DFT results

r2SCAN+rVV10 predicts that AgTeSe2 [P4/mmm, tetragonal] has an EFG V_zz (Ag) of 0.96 ×10²¹ V/m² and an asymmetry parameter of the electric field gradient at Ag of 0.00.
r2SCAN+U gives RaGd2CoO5 (radium gadolinium cobalt oxide) [Immm, orthorhombic] an electron mass parallel to the c-axis of 0.64 m₀, an electron effective mass along [100] of 1.0 m₀ and a m_e* along b of 1.1 m₀.